First-principles data

Calculations on cadmium at the gallium position in indium gallium zinc oxide (ZnInGaO4) (R3m) with HSE (remark: the host's gap may be too narrow; not checked against measurements) yield a (0/1-) CTL above the VBM of 0.83 eV and a (0/1-) CTL below the CBM of 2.20 eV.
Calculations on an N atom (in C6H20HfN3O3Sn; bonded to 2 C, Sn and Hf) of the adsorbed product of the step Sn-O-H* + Hf(NMe2)4 → Sn-O-Hf(NMe2)3* + HNMe2 (earlier: SnCl4 binds at O-H and loses Cl as HCl, then H2O replaces the grafted group's Cl with OH, releasing HCl (three times)) on (101) surface of α-cristobalite SiO2 with a single-silanol density of 4.9 nm⁻² (coverage 0.61 per nm²) with HSE06 ΔSCF on r2SCAN+rVV10 geometries (remark: not checked against measurements; the product may have lower forms) yield a N 1s binding energy minus that of N bonded to 2 C and one Hf in Hf(NMe2)4 gas of 1.65 eV.